{"compound": "diamond cubic Si", "system": "defect pair of substitutional nitrogen and substitutional sulfur (NSi–SSi), charge 0, spin 1/2, about C3v symmetry", "method": "DFT-HSE06", "remark": "the cell is far too small for this state; sensitive to the k-mesh", "total nitrogen spin population [electrons]": 0.01, "total sulfur spin population [electrons]": 0.03, "total silicon spin population [electrons]": 0.96}
{"compound": "beta-Si3N4", "space_group": "P63/m", "system": "palladium atom occupying a silicon lattice site (PdSi), charge -1, spin 3/2, about Cs symmetry", "method": "DD-PBE0 on HSE06 geometries", "remark": "the ground state is unsure", "total nitrogen spin population [electrons]": 1.32, "total palladium spin population [electrons]": 1.55, "total silicon spin population [electrons]": 0.13}